α-cristobalite SiO2 (101) with silanol number αOH = 4.9 nm⁻² (single silanols), O atom (in a molecule with no bond to the surface; bonded to H and C; accepting 2 H bonds from O, donating an H bond to O) of intact adsorbed MeOH, θ = 0.61 nm⁻² by r²SCAN on r²SCAN+rVV10 geometries => Bader charge of O (ground state) -1.21 e, Bader charge of O (with the core hole, counting its charge) -0.72 e, adsorbate's gain of Bader electrons with the core hole (which overstates the charge transfer) 0.13
InGaZnO4 (amorphous, low density, 5.53 g/cm³), O atom (bonded to 2 In and 1 Zn; 3.75 Å from the defect) at interstitial H (charge -1; as a hydroxyl; nearest metals In at 2.5 Å, Ga at 2.5 Å, Ga at 2.6 Å, Zn at 2.6 Å and In at 3.1 Å) by r²SCAN (remark: not checked against measurements; a learned potential made the glass; metals trap two of the electrons, and in HSE06 such forms are almost never as stable as charge +1; includes a lasting rearrangement of the glass; without the cell's charged background, about 0.2 eV higher per unit of positive charge; with the core hole its sign may differ) => initial-state O 1s binding-energy shift (relative to its element's mean in the defect-free film) -0.47 eV, initial-state O 1s binding-energy shift (relative to the same atom without the defect) 0.01 eV
freestanding (001)-oriented film of θ-phase Al2O3 (C2/m, 6 cation layers thick), Miller indices referred to a 11.8 × 2.9 × 5.6 Å cell, 2×1 surface cell, 1 NH3 adsorbed per 34 Å² cell on each surface by r²SCAN on r²SCAN+rVV10 geometries (remark: not checked against measurements) => surface energy (mean of both faces, relative to the crystal and free NH3 at 0 K) 1.2 J/m², energy relative to the bulk α (corundum, R-3c) phase and free NH3 at 0 K 274.2 meV per cation, energy of the crystal that it was cut from relative to the bulk α (corundum, R-3c) phase 54.6 meV per cation, energy change from the bare film (per NH3 taken up, negative if favorable) -2.708 eV
Si(100)-(2×1):H (one H on each dimer atom) with 3.4 H per nm² replaced by Br, 1.18 nm² supercell by HSE06//r²SCAN+rVV10 (remark: r2SCAN+rVV10 missed its lab check on level shifts) => highest occupied level of the slab (relative to vacuum) -6.14 eV, lowest unoccupied level of the slab (relative to vacuum) -4.31 eV
monoclinic hafnia, V_{O}–Si_{Hf} pair, charge +2, at a 3-fold site of O and a 4-fold site of O, C1 symmetry, atom: the defect's Si, with 4 O as neighbours by r²SCAN => on-site force constant (stiffest axis, with all other atoms held) 36.6 eV/Å², on-site force constant (middle axis, with all other atoms held) 34.2 eV/Å², on-site force constant (softest axis, with all other atoms held) 30.4 eV/Å²
Si dangling bond (backed by three N) near the interface of SiO2 on Si3N4 (model 2), d_int = 2.3 Å (in a-Si3N4, from interface #1) by HSE (remark: one site in one model; this method missed its lab check) => transition level above valence band of amorphous Si3N4 (+1/0) 1.39 eV, transition level above valence band of amorphous Si3N4 (0/-1) 2.69 eV
bare AlN(10-10) surface, surface Al atom (bonded to 3 N, and to C of the adsorbate; 0.1 Å below the adsorbate-free surface's top heavy atom) beside intact adsorbed CO, θ = 1.08 nm⁻² by r²SCAN+rVV10 => shortest bond length Al-N 1.78 Å, longest bond length Al-N 1.87 Å, bond length Al-C (to the adsorbate) 2.15 Å
cubic yttria, F_{O} defect, charge 0, spin 1/2, about C1 symmetry, nucleus: O with 4 Y at 2.22 to 2.29 Å, 2.22 Å from the atom with the most spin by r²SCAN on HSE06 geometries (remark: this charge is never the stable one; in a test radical the isotropic part was over 25% off the all-electron value) => isotropic ¹⁷O hyperfine coupling a -14.6 MHz, axial ¹⁷O hyperfine coupling b (A∥ = a + 2b) -3.21 MHz
interstitial H near the interface of HfO2/SiO2 on Si0.75Ge0.25(001) strained to Si, 6.6 Å into the Si0.75Ge0.25 from interface 4, the lower (001) face of Si0.75Ge0.25 against SiO2, bonded to 2 Si at charge +1, bonded to 1 Si at charge -1, Fermi level at the VBM of Si0.75Ge0.25, against H2 molecules by r²SCAN (remark: one site in one model; not checked against measurements) => formation energy (charge +1) 1.24 eV, formation energy (charge 0) 1.61 eV, formation energy (charge -1) 1.84 eV
F on S's site in free-standing monolayer 2H-MoS2 by dielectric-dependent range-separated hybrid r²SCAN => highest stable charge 1 e, lowest stable charge -1 e
an O vacancy with added N near the interface of amorphous HfO2 on amorphous InGaZn4O7, 0.9 Å into the amorphous InGaZn4O7 from interface 2 by TASK (remark: one site in one model; a metastable level in HSE06; the glass itself may hold the carrier; the same calculation in HSE06 missed its lab check) => transition level above valence band of amorphous InGaZn4O7 (0/-1) 0.83 eV
gas-phase dissociative electron attachment e⁻ + chd → C6H7 (SMILES [CH]1C=CC=CC1) + H⁻, parent molecule: 1,3-cyclohexadiene by B2GP-PLYP-D3(BJ)//ωB97X-D3(BJ) (remark: not checked against measurements; spin-contaminated) => thermochemical threshold energy at 0 K 2.66 eV